Simulation summary

| Compound | Space group | Case | Functional | Average volume per atom [Å3/atom] |
|---|---|---|---|---|
| TaNbMo2C2 | P3m1 | P3m1 order with 10% unlike pairs | PET-OMat-S (machine-learned potential) | 13 |
| SnInLi₂ | Fm3̄m | under an applied pressure of 6 GPa | DFT-PBEsol | 17 |